Calculated properties

Within r²SCAN, an O atom (bonded to 1 In, 2 Ga and 1 Zn; 2.88 Å from the defect) at interstitial H (charge -1; as H on metal; nearest metals Zn at 1.6 Å, In at 2.1 Å, Ga at 2.3 Å, Ga at 2.9 Å and Ga at 3.0 Å) in amorphous InGaZnO4 generated with a cooling rate of 270 K/ps (remark: not checked against measurements; a learned potential made the glass; usually not the lowest form at this charge; without the cell's charged background, about 0.2 eV higher per unit of positive charge; with the core hole its sign may differ) is found to have an initial-state contribution to the O 1s binding energy shift from the average over O atoms in the defect-free film of 0.53 eV and a defect-induced initial-state shift in the O 1s binding energy of the same atom of -0.14 eV.
An O atom (bonded to 4 In; 3.05 Å from the defect) at interstitial H (charge -1; as H on metal; nearest metals In at 1.8 Å, In at 2.1 Å, Zn at 2.6 Å, Ga at 3.1 Å and In at 3.2 Å) in amorphous InGaZnO_x (In/Ga/Zn molar ratio 3/1/2) was studied in r²SCAN (remark: not checked against measurements; a learned potential made the glass; usually not the lowest form at this charge; without the cell's charged background, about 0.2 eV higher per unit of positive charge; with the core hole its sign may differ), where its initial-state contribution to the O 1s binding energy shift from the average over O atoms in the defect-free film equals 0.29 eV and its defect-induced initial-state shift in the O 1s binding energy of the same atom equals -0.11 eV.
Within r²SCAN, an O atom (neighbours In at 2.08 Å (which has 5 O), In at 2.16 Å (6 O), In at 2.19 Å (5 O), In at 2.33 Å (6 O); 2.54 Å from the defect) at an O vacancy (charge 0; the missing O was bonded to 3 In and 1 Zn; nearest metals Zn at 1.6 Å, In at 2.0 Å, In at 2.2 Å, In at 2.4 Å and In at 3.6 Å) in amorphous In-Ga-Zn oxide (In:Ga:Zn = 5:1:3) (remark: not checked against measurements; a learned potential made the glass; it may ionize in a larger cell; with the core hole its sign may differ) is found to have an initial-state contribution to the O 1s binding energy shift from the average over O atoms in the defect-free film of 0.21 eV and a defect-induced initial-state shift in the O 1s binding energy of the same atom of 0.42 eV.
Within r²SCAN, an O atom (bonded to 3 Ga; 2.99 Å from the defect) at an O vacancy holding one H (charge +1; as H on metal; the missing O was bonded to 3 Ga; nearest metals Ga at 1.7 Å, Ga at 1.9 Å, Ga at 2.5 Å, Ga at 3.1 Å and Ga at 3.5 Å) in amorphous Ga2O3 (remark: not checked against measurements; a learned potential made the glass; without the cell's charged background, about 0.2 eV higher per unit of positive charge; with the core hole its sign may differ) is found to have an initial-state contribution to the O 1s binding energy shift from the average over O atoms in the defect-free film of 0.26 eV and a defect-induced initial-state shift in the O 1s binding energy of the same atom of 0.16 eV.
Within r²SCAN, an O atom (bonded to 1 Ga and 3 Zn; 2.83 Å from the defect) at interstitial H (charge -1; as H on metal; nearest metals Zn at 1.6 Å, Zn at 1.6 Å, In at 2.7 Å, Zn at 3.1 Å and Zn at 3.2 Å) in amorphous InGaZnO_x (In/Ga/Zn molar ratio 1/3/6) (remark: not checked against measurements; a learned potential made the glass; usually not the lowest form at this charge; includes a lasting rearrangement of the glass; without the cell's charged background, about 0.2 eV higher per unit of positive charge; with the core hole its sign may differ) is found to have an initial-state contribution to the O 1s binding energy shift from the average over O atoms in the defect-free film of 0.60 eV and a defect-induced initial-state shift in the O 1s binding energy of the same atom of 0.10 eV.
An O atom (bonded to 1 In, 1 Ga and 1 Zn; 2.97 Å from the defect) at an O vacancy holding one H (charge +1; as H on metal; the missing O was bonded to 1 Ga and 3 Zn; nearest metals Zn at 1.7 Å, Zn at 1.9 Å, Zn at 2.1 Å, Ga at 2.7 Å and In at 3.5 Å) in amorphous InGaZnO_x (In/Ga/Zn molar ratio 1/2/1) was studied in r²SCAN (remark: not checked against measurements; a learned potential made the glass; without the cell's charged background, about 0.2 eV higher per unit of positive charge; with the core hole its sign may differ), where its initial-state contribution to the O 1s binding energy shift from the average over O atoms in the defect-free film equals 0.20 eV and its defect-induced initial-state shift in the O 1s binding energy of the same atom equals 0.07 eV.
Within r²SCAN, an O atom (neighbours Ga at 1.89 Å (which has 4 O), In at 2.08 Å (4 O), In at 2.18 Å (5 O); 2.12 Å from the defect) at an O vacancy (charge +2; the missing O was bonded to 2 In and 1 Ga; nearest metals In at 2.2 Å, In at 2.4 Å, Ga at 2.8 Å, Ga at 3.1 Å and Ga at 3.4 Å) in a-InGaO (In:Ga = 1:1) (remark: not checked against measurements; a learned potential made the glass; includes a lasting rearrangement of the glass; without the cell's charged background, about 0.2 eV higher per unit of positive charge; with the core hole its sign may differ) is found to have an initial-state contribution to the O 1s binding energy shift from the average over O atoms in the defect-free film of 0.61 eV and a defect-induced initial-state shift in the O 1s binding energy of the same atom of 0.78 eV.
Within r²SCAN, an O atom (bonded to 3 In and 1 Zn; 3.31 Å from the defect) at an O vacancy holding one H (charge +1; as H on metal; the missing O was bonded to 1 In, 1 Ga and 2 Zn; nearest metals Zn at 1.8 Å, Zn at 2.1 Å, In at 2.5 Å, Ga at 2.9 Å and Zn at 3.4 Å) in amorphous InGaZnO_x (In/Ga/Zn molar ratio 4/2/3) (remark: not checked against measurements; a learned potential made the glass; without the cell's charged background, about 0.2 eV higher per unit of positive charge; with the core hole its sign may differ) is found to have an initial-state contribution to the O 1s binding energy shift from the average over O atoms in the defect-free film of -0.06 eV and a defect-induced initial-state shift in the O 1s binding energy of the same atom of 0.03 eV.
Within r²SCAN, an O atom (bonded to 3 In and 1 Zn; 3.56 Å from the defect) (the higher in shift of 2 such) at an O vacancy (charge +2; the missing O was bonded to 3 In; nearest metals In at 2.4 Å, In at 2.6 Å, In at 2.9 Å, In at 2.9 Å and Zn at 3.2 Å) in amorphous InGaZnO_x (In/Ga/Zn molar ratio 10/1/1) (remark: not checked against measurements; a learned potential made the glass; without the cell's charged background, about 0.2 eV higher per unit of positive charge; with the core hole its sign may differ) is found to have an initial-state contribution to the O 1s binding energy shift from the average over O atoms in the defect-free film of 0.45 eV and a defect-induced initial-state shift in the O 1s binding energy of the same atom of 0.08 eV.
Within r²SCAN, an O atom (bonded to 3 In and 1 Zn; 2.93 Å from the defect) at an O vacancy (charge 0; the missing O was bonded to 2 In and 3 Zn; nearest metals Zn at 2.0 Å, In at 2.0 Å, Zn at 2.1 Å, In at 2.2 Å and Zn at 2.5 Å) in amorphous In-Zn oxide (In:Zn = 1:2) (remark: not checked against measurements; a learned potential made the glass; it may ionize in a larger cell; with the core hole its sign may differ) is found to have an initial-state contribution to the O 1s binding energy shift from the average over O atoms in the defect-free film of 0.37 eV and a defect-induced initial-state shift in the O 1s binding energy of the same atom of -0.01 eV.
Within r²SCAN, an O atom (bonded to 2 In and 2 Zn; 3.22 Å from the defect) at an O vacancy holding one H (charge +1; as H on metal; the missing O was bonded to 1 In and 3 Zn; nearest metals Zn at 1.9 Å, In at 2.1 Å, Zn at 2.3 Å, Zn at 2.8 Å and Zn at 3.2 Å) in a-InZnO (In:Zn = 1:3) (remark: not checked against measurements; a learned potential made the glass; without the cell's charged background, about 0.2 eV higher per unit of positive charge; with the core hole its sign may differ) is found to have an initial-state contribution to the O 1s binding energy shift from the average over O atoms in the defect-free film of 0.27 eV and a defect-induced initial-state shift in the O 1s binding energy of the same atom of 0.28 eV.
An O atom (bonded to 1 In and 2 Ga; 3.31 Å from the defect) at an O vacancy holding one H (charge -1; as H on metal; the missing O was bonded to 3 Ga; nearest metals Ga at 1.6 Å, In at 1.8 Å, Ga at 2.1 Å, Ga at 3.1 Å and Ga at 3.4 Å) in a-InGaO (In:Ga = 1:5) was studied in r²SCAN (remark: not checked against measurements; a learned potential made the glass; metals trap two of the electrons, and in HSE06 such forms are almost never as stable as charge +1; without the cell's charged background, about 0.2 eV higher per unit of positive charge; with the core hole its sign may differ), where its initial-state contribution to the O 1s binding energy shift from the average over O atoms in the defect-free film equals 0.21 eV and its defect-induced initial-state shift in the O 1s binding energy of the same atom equals -0.14 eV.
Within r²SCAN, an O atom (bonded to 1 In, 1 Ga and 1 Zn; 2.78 Å from the defect) at interstitial H (charge -1; as H on metal; nearest metals Ga at 1.6 Å, Ga at 2.4 Å, Zn at 2.5 Å, Zn at 3.0 Å and In at 3.5 Å) in amorphous InGaZnO_x (In/Ga/Zn molar ratio 2/2/1) (remark: not checked against measurements; a learned potential made the glass; usually not the lowest form at this charge; includes a lasting rearrangement of the glass; without the cell's charged background, about 0.2 eV higher per unit of positive charge; with the core hole its sign may differ) is found to have an initial-state contribution to the O 1s binding energy shift from the average over O atoms in the defect-free film of 0.37 eV and a defect-induced initial-state shift in the O 1s binding energy of the same atom of -0.02 eV.
An O atom (neighbours Ga at 1.85 Å (which has 4 O), In at 2.09 Å (6 O), In at 2.10 Å (6 O)) in amorphous In-Ga-Zn oxide (In:Ga:Zn = 3:1:1) (defect-free, quenched sample 1) was studied in r²SCAN (remark: not checked against measurements; a learned potential made the glass), where its initial-state contribution to the O 1s binding energy shift from the average over O atoms in the defect-free film equals -0.49 eV.
Within r²SCAN, an O atom (bonded to 1 Ga and 3 Zn; to 2 In and 2 Zn without the defect; 3.76 Å from the defect) at interstitial H (charge -1; as a hydroxyl; nearest metals In at 2.5 Å, In at 2.6 Å, In at 2.8 Å, Zn at 2.8 Å and Ga at 3.0 Å) in amorphous InGaZnO_x (In/Ga/Zn molar ratio 1/1/2) (remark: not checked against measurements; a learned potential made the glass; metals trap two of the electrons, and in HSE06 such forms are almost never as stable as charge +1; includes a lasting rearrangement of the glass; without the cell's charged background, about 0.2 eV higher per unit of positive charge; with the core hole its sign may differ) is found to have an initial-state contribution to the O 1s binding energy shift from the average over O atoms in the defect-free film of 0.00 eV and a defect-induced initial-state shift in the O 1s binding energy of the same atom of 0.31 eV.
Within r²SCAN, an O atom (bonded to 2 In and 1 Ga; 2.34 Å from the defect) at interstitial H (charge -1; as H on metal; nearest metals In at 1.8 Å, In at 2.0 Å, Ga at 2.8 Å, In at 3.0 Å and Ga at 3.7 Å) in a-InGaO (In:Ga = 3:1) (remark: not checked against measurements; a learned potential made the glass; usually not the lowest form at this charge; without the cell's charged background, about 0.2 eV higher per unit of positive charge; with the core hole its sign may differ) is found to have an initial-state contribution to the O 1s binding energy shift from the average over O atoms in the defect-free film of 0.08 eV and a defect-induced initial-state shift in the O 1s binding energy of the same atom of -0.41 eV.